{"compound": "monoclinic HfO₂", "space_group": "P2₁/c", "system": "(Nb_Hf–V_O) defect complex, charge -3, spin 1, on the O site with 3 Hf at a mean 2.08 Å, about C1 symmetry, nucleus: Nb with 4 O at 2.10 to 2.24 Å and 1 Hf at 2.78 Å, part of the defect and with the most spin", "method": "DD-PBE0 on HSE06 geometries", "remark": "transition-metal guests' couplings missed their lab check; the ground state is unsure; much of the isotropic part may be the PAW potential's error; the PAW potential put a test molecule's isotropic part far off; the orbital term is left out, and may be large", "⁹³Nb isotropic hyperfine coupling constant [MHz]": -42.7}